First-principles data

r2SCAN run on Nb2NiIr5 (Amm2, No. 38) finished: interband ε_2 averaged over 800–2500 nm = 40
r2SCAN run on ScFe6Si6 (P6/mmm, No. 191) finished: interband ε_2 averaged over 800–2500 nm = 35
r2SCAN run on Li2TiIr2ZnGa2 (P-4m2, No. 115) finished: interband ε_2 averaged over 800–2500 nm = 24
r2SCAN run on Zr4InC2Se (P-6m2, No. 187) finished: interband ε_2 averaged over 800–2500 nm = 30
r2SCAN run on TiVAs (Pnma, No. 62) finished: interband ε_2 averaged over 800–2500 nm = 41
r2SCAN run on TmOsB2 (Pnma, No. 62) finished: interband ε_2 averaged over 800–2500 nm = 24
r2SCAN run on Sc5HfAs6 (C2/m) finished: interband ε_2 averaged over 800–2500 nm = 7.0
r2SCAN run on Zr2NbIr9 (P4/mmm) finished: interband ε_2 averaged over 800–2500 nm = 34
r2SCAN run on Y3RhPt2AlSn2 (Amm2, No. 38) finished: interband ε_2 averaged over 800–2500 nm = 16
r2SCAN run on Sc2RhAu6 (C2/m) finished: interband ε_2 averaged over 800–2500 nm = 35
r2SCAN run on LaNiB4 (I4/mmm, No. 139) finished: interband ε_2 averaged over 800–2500 nm = 28
r2SCAN run on La2ScIr4Ge3 (P-4m2, No. 115) finished: interband ε_2 averaged over 800–2500 nm = 25